formula; space group; case; theory; remark; result
Ca₅Si₂N₆; C2/m; conduction electrons; r2SCAN + spin-orbit coupling; -; "absolute Seebeck coefficient S(T = 600 K) at doping level N = 1e+18 cm⁻³ -644 uV/K; absolute Seebeck coefficient S(T = 600 K) at doping level N = 1e+19 cm⁻³ -446 uV/K; absolute Seebeck coefficient S(T = 600 K) at doping level N = 1e+20 cm⁻³ -251 uV/K; absolute Seebeck coefficient S(T = 600 K) at doping level N = 1e+21 cm⁻³ -87 uV/K"
La₄N₂S₃; C2/m; conduction electrons; HSE06 + spin-orbit coupling; -; "absolute Seebeck coefficient S(T = 600 K) at doping level N = 1e+18 cm⁻³ -626 uV/K; absolute Seebeck coefficient S(T = 600 K) at doping level N = 1e+19 cm⁻³ -428 uV/K; absolute Seebeck coefficient S(T = 600 K) at doping level N = 1e+20 cm⁻³ -231 uV/K; absolute Seebeck coefficient S(T = 600 K) at doping level N = 1e+21 cm⁻³ -53 uV/K"
Cs₂GeF₆; Fm-3m; valence-band holes; r2SCAN + spin-orbit coupling; The holes are so heavy that they may hop rather than move in bands, which the calculation assumes; "absolute Seebeck coefficient S(T = 600 K) at doping level N = 1e+18 cm⁻³ 905 uV/K; absolute Seebeck coefficient S(T = 600 K) at doping level N = 1e+19 cm⁻³ 707 uV/K; absolute Seebeck coefficient S(T = 600 K) at doping level N = 1e+20 cm⁻³ 509 uV/K; absolute Seebeck coefficient S(T = 600 K) at doping level N = 1e+21 cm⁻³ 309 uV/K"
TiSiO4; F-43m; holes; HSE06 + spin-orbit coupling; -; "absolute Seebeck coefficient S(T = 600 K) at doping level N = 1e+18 cm⁻³ 813 uV/K; absolute Seebeck coefficient S(T = 600 K) at doping level N = 1e+19 cm⁻³ 615 uV/K; absolute Seebeck coefficient S(T = 600 K) at doping level N = 1e+20 cm⁻³ 417 uV/K; absolute Seebeck coefficient S(T = 600 K) at doping level N = 1e+21 cm⁻³ 218 uV/K"
rhombohedral Ca3SiO5; R3m; holes; r2SCAN + spin-orbit coupling; -; "absolute Seebeck coefficient S(T = 600 K) at doping level N = 1e+18 cm⁻³ 754 uV/K; absolute Seebeck coefficient S(T = 600 K) at doping level N = 1e+19 cm⁻³ 555 uV/K; absolute Seebeck coefficient S(T = 600 K) at doping level N = 1e+20 cm⁻³ 357 uV/K; absolute Seebeck coefficient S(T = 600 K) at doping level N = 1e+21 cm⁻³ 164 uV/K"
C14H6AgN7O3; Cm; electrons; HSE06 + spin-orbit coupling; -; "absolute Seebeck coefficient S(T = 600 K) at doping level N = 1e+18 cm⁻³ -753 uV/K; absolute Seebeck coefficient S(T = 600 K) at doping level N = 1e+19 cm⁻³ -554 uV/K; absolute Seebeck coefficient S(T = 600 K) at doping level N = 1e+20 cm⁻³ -356 uV/K; absolute Seebeck coefficient S(T = 600 K) at doping level N = 1e+21 cm⁻³ -157 uV/K"
Zr₂SeS₃; Pmn2₁; conduction electrons; HSE06 + spin-orbit coupling; -; "absolute Seebeck coefficient S(T = 600 K) at doping level N = 1e+18 cm⁻³ -720 uV/K; absolute Seebeck coefficient S(T = 600 K) at doping level N = 1e+19 cm⁻³ -522 uV/K; absolute Seebeck coefficient S(T = 600 K) at doping level N = 1e+20 cm⁻³ -327 uV/K; absolute Seebeck coefficient S(T = 600 K) at doping level N = 1e+21 cm⁻³ -148 uV/K"
Ca3Al3NbSi2O14; P321; holes; HSE06 + spin-orbit coupling; The holes are so heavy that they may hop rather than move in bands, which the calculation assumes; "absolute Seebeck coefficient S(T = 600 K) at doping level N = 1e+18 cm⁻³ 814 uV/K; absolute Seebeck coefficient S(T = 600 K) at doping level N = 1e+19 cm⁻³ 616 uV/K; absolute Seebeck coefficient S(T = 600 K) at doping level N = 1e+20 cm⁻³ 418 uV/K; absolute Seebeck coefficient S(T = 600 K) at doping level N = 1e+21 cm⁻³ 220 uV/K"
La₂MgO₄; I4/mmm; valence-band holes; r2SCAN + spin-orbit coupling; -; "absolute Seebeck coefficient S(T = 600 K) at doping level N = 1e+18 cm⁻³ 760 uV/K; absolute Seebeck coefficient S(T = 600 K) at doping level N = 1e+19 cm⁻³ 562 uV/K; absolute Seebeck coefficient S(T = 600 K) at doping level N = 1e+20 cm⁻³ 364 uV/K; absolute Seebeck coefficient S(T = 600 K) at doping level N = 1e+21 cm⁻³ 177 uV/K"
MoAlB MAB phase; Cmcm; holes; HSE06 + spin-orbit coupling; -; "absolute Seebeck coefficient S(T = 600 K) at doping level N = 1e+18 cm⁻³ -18 uV/K; absolute Seebeck coefficient S(T = 600 K) at doping level N = 1e+19 cm⁻³ -18 uV/K; absolute Seebeck coefficient S(T = 600 K) at doping level N = 1e+20 cm⁻³ -18 uV/K; absolute Seebeck coefficient S(T = 600 K) at doping level N = 1e+21 cm⁻³ -17 uV/K"
K₂MoO₄; C2/m; conduction electrons; HSE06 + spin-orbit coupling; -; "absolute Seebeck coefficient S(T = 600 K) at doping level N = 1e+18 cm⁻³ -729 uV/K; absolute Seebeck coefficient S(T = 600 K) at doping level N = 1e+19 cm⁻³ -531 uV/K; absolute Seebeck coefficient S(T = 600 K) at doping level N = 1e+20 cm⁻³ -333 uV/K; absolute Seebeck coefficient S(T = 600 K) at doping level N = 1e+21 cm⁻³ -145 uV/K"
SrSe₂O₅; P-1; valence-band holes; r2SCAN + spin-orbit coupling; The holes are so heavy that they may hop rather than move in bands, which the calculation assumes; "absolute Seebeck coefficient S(T = 600 K) at doping level N = 1e+18 cm⁻³ 743 uV/K; absolute Seebeck coefficient S(T = 600 K) at doping level N = 1e+19 cm⁻³ 544 uV/K; absolute Seebeck coefficient S(T = 600 K) at doping level N = 1e+20 cm⁻³ 346 uV/K; absolute Seebeck coefficient S(T = 600 K) at doping level N = 1e+21 cm⁻³ 152 uV/K"
Rb₃Co(CN)₆; P2₁/c; valence-band holes; HSE06 + spin-orbit coupling; The holes are so heavy that they may hop rather than move in bands, which the calculation assumes; "absolute Seebeck coefficient S(T = 600 K) at doping level N = 1e+18 cm⁻³ 811 uV/K; absolute Seebeck coefficient S(T = 600 K) at doping level N = 1e+19 cm⁻³ 613 uV/K; absolute Seebeck coefficient S(T = 600 K) at doping level N = 1e+20 cm⁻³ 414 uV/K; absolute Seebeck coefficient S(T = 600 K) at doping level N = 1e+21 cm⁻³ 219 uV/K"
L12 LuAl₃; -; valence-band holes; r2SCAN + spin-orbit coupling; The undoped crystal's own electrons and holes change the coefficient by 10 μV/K or more up to 10²¹ per cm³ at 300 K, up to 10²¹ at 600 K and up to 10²¹ at 900 K, and the second set's often at heavier doping and lower temperature too. Those values, of which some even have their sign reversed, hang on the overlap, and on giving electrons and holes the same relaxation time. r2SCAN can close a real gap. HSE06 gives these bands no gap; "absolute Seebeck coefficient S(T = 600 K) at doping level N = 1e+18 cm⁻³ 0 uV/K; absolute Seebeck coefficient S(T = 600 K) at doping level N = 1e+19 cm⁻³ 0 uV/K; absolute Seebeck coefficient S(T = 600 K) at doping level N = 1e+20 cm⁻³ 0 uV/K; absolute Seebeck coefficient S(T = 600 K) at doping level N = 1e+21 cm⁻³ 0 uV/K"
Ga₂SiSe; I-42d; conduction electrons; HSE06 + spin-orbit coupling; -; "absolute Seebeck coefficient S(T = 600 K) at doping level N = 1e+18 cm⁻³ -589 uV/K; absolute Seebeck coefficient S(T = 600 K) at doping level N = 1e+19 cm⁻³ -393 uV/K; absolute Seebeck coefficient S(T = 600 K) at doping level N = 1e+20 cm⁻³ -213 uV/K; absolute Seebeck coefficient S(T = 600 K) at doping level N = 1e+21 cm⁻³ -89 uV/K"
La2PtO4; Cmce; electrons; r2SCAN + spin-orbit coupling; The undoped crystal's own electrons and holes change the coefficient by 10 μV/K or more up to 10¹⁸ per cm³ at 600 K and up to 10¹⁹ at 900 K, and the second set's often at heavier doping and lower temperature too. Those values hang on the gap, and on giving electrons and holes the same relaxation time. r2SCAN usually makes a gap too narrow. HSE06 gives these bands a gap of 1.76 eV; "absolute Seebeck coefficient S(T = 600 K) at doping level N = 1e+18 cm⁻³ -524 uV/K; absolute Seebeck coefficient S(T = 600 K) at doping level N = 1e+19 cm⁻³ -509 uV/K; absolute Seebeck coefficient S(T = 600 K) at doping level N = 1e+20 cm⁻³ -312 uV/K; absolute Seebeck coefficient S(T = 600 K) at doping level N = 1e+21 cm⁻³ -103 uV/K"
SrBi₂O₄; R-3m; valence-band holes; HSE06 + spin-orbit coupling; -; "absolute Seebeck coefficient S(T = 600 K) at doping level N = 1e+18 cm⁻³ 693 uV/K; absolute Seebeck coefficient S(T = 600 K) at doping level N = 1e+19 cm⁻³ 495 uV/K; absolute Seebeck coefficient S(T = 600 K) at doping level N = 1e+20 cm⁻³ 298 uV/K; absolute Seebeck coefficient S(T = 600 K) at doping level N = 1e+21 cm⁻³ 121 uV/K"
ThOSe; P4/nmm; electrons; HSE06 + spin-orbit coupling; -; "absolute Seebeck coefficient S(T = 600 K) at doping level N = 1e+18 cm⁻³ -482 uV/K; absolute Seebeck coefficient S(T = 600 K) at doping level N = 1e+19 cm⁻³ -287 uV/K; absolute Seebeck coefficient S(T = 600 K) at doping level N = 1e+20 cm⁻³ -115 uV/K"
BaCaMgSbP; Cmc2₁; conduction electrons; HSE06 + spin-orbit coupling; -; "absolute Seebeck coefficient S(T = 600 K) at doping level N = 1e+18 cm⁻³ -489 uV/K; absolute Seebeck coefficient S(T = 600 K) at doping level N = 1e+19 cm⁻³ -294 uV/K; absolute Seebeck coefficient S(T = 600 K) at doping level N = 1e+20 cm⁻³ -123 uV/K; absolute Seebeck coefficient S(T = 600 K) at doping level N = 1e+21 cm⁻³ -38 uV/K"
α-B; -; conduction electrons; r2SCAN + spin-orbit coupling; -; "absolute Seebeck coefficient S(T = 600 K) at doping level N = 1e+18 cm⁻³ -739 uV/K; absolute Seebeck coefficient S(T = 600 K) at doping level N = 1e+19 cm⁻³ -541 uV/K; absolute Seebeck coefficient S(T = 600 K) at doping level N = 1e+20 cm⁻³ -344 uV/K; absolute Seebeck coefficient S(T = 600 K) at doping level N = 1e+21 cm⁻³ -161 uV/K"
AsSeS; P2₁; conduction electrons; HSE06 + spin-orbit coupling; -; "absolute Seebeck coefficient S(T = 600 K) at doping level N = 1e+18 cm⁻³ -668 uV/K; absolute Seebeck coefficient S(T = 600 K) at doping level N = 1e+19 cm⁻³ -470 uV/K; absolute Seebeck coefficient S(T = 600 K) at doping level N = 1e+20 cm⁻³ -276 uV/K; absolute Seebeck coefficient S(T = 600 K) at doping level N = 1e+21 cm⁻³ -106 uV/K"
AlPSe2S2; P222; holes; r2SCAN + spin-orbit coupling; -; "absolute Seebeck coefficient S(T = 600 K) at doping level N = 1e+18 cm⁻³ 648 uV/K; absolute Seebeck coefficient S(T = 600 K) at doping level N = 1e+19 cm⁻³ 450 uV/K; absolute Seebeck coefficient S(T = 600 K) at doping level N = 1e+20 cm⁻³ 255 uV/K; absolute Seebeck coefficient S(T = 600 K) at doping level N = 1e+21 cm⁻³ 80 uV/K"
Ba₂Ta₂O₇; Imma; valence-band holes; r2SCAN + spin-orbit coupling; -; "absolute Seebeck coefficient S(T = 600 K) at doping level N = 1e+18 cm⁻³ 745 uV/K; absolute Seebeck coefficient S(T = 600 K) at doping level N = 1e+19 cm⁻³ 547 uV/K; absolute Seebeck coefficient S(T = 600 K) at doping level N = 1e+20 cm⁻³ 349 uV/K; absolute Seebeck coefficient S(T = 600 K) at doping level N = 1e+21 cm⁻³ 156 uV/K"
HgCd₂Te₃; Cc; valence-band holes; r2SCAN + spin-orbit coupling; The undoped crystal's own electrons and holes change the coefficient by 10 μV/K or more up to 10¹⁸ per cm³ at 600 K and up to 10¹⁹ at 900 K, and the second set's often at heavier doping and lower temperature too. Those values, of which some even have their sign reversed, hang on the gap, and on giving electrons and holes the same relaxation time. r2SCAN usually makes a gap too narrow. HSE06 gives these bands a gap of 0.72 eV; "absolute Seebeck coefficient S(T = 600 K) at doping level N = 1e+18 cm⁻³ 372 uV/K; absolute Seebeck coefficient S(T = 600 K) at doping level N = 1e+19 cm⁻³ 351 uV/K; absolute Seebeck coefficient S(T = 600 K) at doping level N = 1e+20 cm⁻³ 170 uV/K; absolute Seebeck coefficient S(T = 600 K) at doping level N = 1e+21 cm⁻³ 54 uV/K"